Computed values

LaAgF4 (space group P4/mmm)
functional: DFT-r2SCAN
effective mass of electrons in the (001) plane: 0.58 m_0
electron effective mass me* along the c direction: 0.59 m_0

Sr3Cu2Sc2O5Se2 (space group I4/mmm)
functional: DFT-r2SCAN
effective mass of electrons in the (001) plane: 0.34 m_0
electron effective mass me* along the c direction: 0.45 m_0

monoclinic potassium praseodymium holmium telluride K3PrHo2Te6 (space group No. 12)
functional: r2SCAN+rVV10
electron m* (∥ b): 0.42 m_0
electron effective mass along a: 0.42 m_0
me* (⊥ ab): 0.73 m_0

monoclinic rubidium strontium magnesium bromide Rb2SrMgBr6 (space group No. 14)
functional: r2SCAN+rVV10
electron m* (∥ b): 0.33 m_0
electron mass 18° off the ab-plane normal: 0.34 m_0
electron effective mass at 18° from the a axis: 0.35 m_0

rhombohedral yttrium plutonium oxide Y6PuO12 (space group No. 148)
functional: DFT-r2SCAN
effective mass of electrons in the (001) plane: 44 m_0
electron effective mass me* along the c direction: 48 m_0

Rb2AgU3S8 (space group Cm)
functional: r2SCAN+rVV10
electron effective mass along a: 0.55 m_0
electron m* (∥ b): 2.2 m_0

orthorhombic CH4N4O2 (space group No. 43)
functional: r2SCAN+rVV10
electron effective mass me* along the c direction: 6.8 m_0
electron m* (∥ b): 7.0 m_0
electron effective mass along a: 10 m_0

RbCu2RhCl8 (space group P-3)
functional: r2SCAN+rVV10
effective mass of electrons in the (001) plane: 5.7 m_0
electron effective mass me* along the c direction: 4.5 m_0

tetragonal SrMgSbF (space group No. 129)
functional: DFT-r2SCAN
effective mass of electrons in the (001) plane: 0.25 m_0
electron effective mass me* along the c direction: 0.79 m_0

tetragonal KGaPo2 (space group No. 140)
functional: r2SCAN+rVV10
effective mass of electrons in the (001) plane: 0.24 m_0
electron effective mass me* along the c direction: 0.23 m_0

C10H10LiNO3 (space group C2)
functional: r2SCAN+rVV10
electron m* (∥ b): 1.4 m_0

orthorhombic Rb4ClF3 (space group No. 65)
functional: r2SCAN+rVV10
electron m* (∥ b): 0.47 m_0
electron effective mass along a: 0.47 m_0
electron effective mass me* along the c direction: 0.48 m_0

tetragonal BaHI (space group No. 129)
functional: r2SCAN+rVV10
effective mass of electrons in the (001) plane: 0.40 m_0
electron effective mass me* along the c direction: 0.84 m_0

monoclinic CaZrGe2O7 (space group No. 5)
functional: DFT-r2SCAN
electron effective mass at 20° from the c axis: 0.45 m_0
mn* at 20° to the bc-plane normal: 0.54 m_0
electron m* (∥ b): 0.64 m_0

trigonal Tl3DyAs2O6 (space group No. 164)
functional: DFT-r2SCAN
effective mass of electrons in the (001) plane: 2.3 m_0
electron effective mass me* along the c direction: 3.5 m_0

monoclinic iron molybdenum fluoride FeMoF5 (space group No. 15)
functional: r2SCAN+U
electron effective mass at 2° from the c axis: 0.72 m_0
electron m* (∥ b): 0.86 m_0
mn* at 2° to the bc-plane normal: 2.7 m_0

monoclinic zinc cobalt aluminum oxide Zn3Co2Al4O12 (space group No. 12)
functional: r2SCAN+U
electron mass 19° off the ab-plane normal: 0.98 m_0
electron m* (∥ b): 1.4 m_0
electron effective mass at 19° from the a axis: 1.5 m_0

trigonal yttrium nickel plutonium oxide YNiPuO6 (space group No. 163)
functional: r2SCAN+U
effective mass of electrons in the (001) plane: 19 m_0

trigonal Cs2SiH6 (space group No. 164)
functional: DFT-r2SCAN
effective mass of electrons in the (001) plane: 0.40 m_0
electron effective mass me* along the c direction: 0.46 m_0

triclinic AuGaBrCl3 (space group No. 1)
functional: r2SCAN+rVV10
electron effective mass along [1−10]: 0.28 m_0
electron mass 8° off the ab-plane normal: 0.68 m_0
electron effective mass at 13° from [110]: 0.83 m_0

trigonal barium holmium tungsten oxide Ba3Ho2WO9 (space group No. 164)
functional: DFT-r2SCAN
effective mass of electrons in the (001) plane: 1.0 m_0
electron effective mass me* along the c direction: 1.6 m_0

hexagonal Dy3CuGeS7 (space group No. 173)
functional: DFT-r2SCAN
effective mass of electrons in the (001) plane: 1.1 m_0
electron effective mass me* along the c direction: 0.48 m_0

monoclinic Zn4B2O7 (space group No. 5)
functional: DFT-r2SCAN
electron m* (∥ b): 0.45 m_0
mn* at 4° to the bc-plane normal: 0.50 m_0
electron effective mass at 4° from the c axis: 0.51 m_0

InTa2F11 (space group Ibam)
functional: DFT-r2SCAN
electron m* (∥ b): 2.6 m_0
electron effective mass along a: 2.9 m_0